## CoNi₂Ti (Amm2)
DFT-PBE results
lattice constant a: 8.298 Å
lattice constant b: 5.072 Å
lattice constant c: 8.853 Å

## C₅Nb₂Si₃ (R3m)
MACE-MPA-0 (machine-learned potential) results
lowest optical phonon at the zone centre (negative if imaginary): 43.26 cm⁻¹

## InBNAs (P-6m2)
PBE+D3(BJ) results
bulk modulus: 64 GPa

## As₂CoSi₂Zn (R3m)
DFT-PBEsol results
lattice constant a: 3.889 Å
lattice constant c: 21.94 Å
density: 5.725 g/cm³
mean distance to the nearest neighbour: 2.419 Å

## Ca₃CrInO₆ (R3̄c)
PBE+U results
energy of formation: -2.8 eV per atom

## C₃NTi₄ (Pm3̄m), (001)-plane biaxial strain: +1.6%
GFN1-xTB (tight binding) results
energy relative to the unstrained cell: 7.575 meV/atom
mean in-plane stress, positive in tension: 7.131 GPa

## Mo₃S₄Se₄Ta (P3m1), (0001)-plane biaxial strain: -1%
rev-vdW-DF2 results
volume: 19 Å³ per atom

## N₂ScY (P4/mmm), [110] axis strained uniaxially by -1%
SevenNet-0 (machine-learned potential) results
lowest optical phonon at the zone centre (negative if imaginary): 170.2 cm⁻¹

## Hg4Cr2As3I3 (Pm), -0.75% biaxial strain in the (100) plane
DFT (LDA) results
net moment: 0.7 μB per atom

## BaP₂Pd₂ (I4/mmm), input structure in space group I4/mmm
rev-vdW-DF2 results
bulk modulus: 90 GPa

## B2PSb (R3m), at 8 GPa
DFT-r2SCAN results
volume: 14 Å³ per atom

## TiTaGe2 (Pmm2), +2% biaxial strain in the (100) plane
SCAN results
density of states within about 0.2 eV of the Fermi level: 0.416 states/eV per atom
mean Fermi velocity: 6.200 10⁵ m/s

## O₅TiW (Pmc2₁)
DFT-PBEsol results
lattice constant a: 3.448 Å
lattice constant b: 5.476 Å
lattice constant c: 11.84 Å
density: 4.632 g/cm³
mean distance to the nearest neighbour: 1.810 Å

## ordered ZnS₀.₅Se₀.₅ (P3m1), (0001)-plane biaxial strain: -0.5%
DFT-r2SCAN results
lowest optical phonon at the zone centre (negative if imaginary): 62.50 cm⁻¹

## Mg₂N₄SiSn (C2), (001)-plane biaxial strain: +2.4%
SevenNet-l3i5 (machine-learned potential) results
energy relative to the unstrained cell: 11.18 meV/atom
mean in-plane stress, positive in tension: 5.849 GPa

## zinc silicon nitride (R3̄m)
PET-OMAD-S+D3(BJ) (machine-learned potential) results
elastic constant C44: 50.29 GPa
Poisson's ratio (Hill average): 0.308
longitudinal speed of sound in a polycrystal: 8.339 km/s
transverse speed of sound in a polycrystal: 4.393 km/s
elastic Debye temperature: 721.2 K

## rutile TiO2 (P42/mnm), +1% uniaxial strain along [001]
GFN1-xTB (tight binding) results
calculated smallest direct gap: 1.471 eV
expt.: unstrained TiO2 (rutile, P42/mnm): smallest direct gap 3.2 eV

## bcc tantalum, pressure: 8 GPa
DFT-PBEsol results
lattice constant a: 3.243 Å
density: 17.61 g/cm³
mean distance to the nearest neighbour: 2.809 Å
shortest distance from Ta to its first shell of neighbours: 2.809 Å
longest distance from Ta to its first shell of neighbours: 2.809 Å
change in volume: -3.594 %
expt.: Ta (cubic, Im-3m) at ambient pressure: a = 3.3 Å, density 16.6 g/cm³

## Ta6C5 (C2/m)
WC results
density of states within about 0.4 eV of the Fermi level: 0.315 states/eV per atom

## Al₄Cu₂NiPt (Pmmm)
DFT-PBE results
lattice constant a: 3.005 Å
lattice constant b: 5.935 Å
lattice constant c: 6.033 Å
density: 7.544 g/cm³
mean distance to the nearest neighbour: 2.572 Å

## CLi (Immm), uniaxial ε_[001] = +3%, ε_⊥ = 0
PBE+D3(BJ) results
calculated band gap: 3.1 eV

## As₃GaIn₄P₂ (R3m), (112̄0)-plane biaxial strain: +1%, cell clamped out of plane
MACE-MPA-0 (machine-learned potential) results
energy relative to the unstrained cell: 2.247 meV/atom
mean in-plane stress, positive in tension: 1.288 GPa

## SnSSe, sheet, +4.8% biaxial strain in its plane
PBE+D3(BJ) results
remark: without LO-TO splitting
top optical phonon: 291 cm⁻¹

## CHf₄N₃ (C2/m), C2/m starting geometry (form 2)
DFT-PBEsol results
energy of formation: -1.8 eV per atom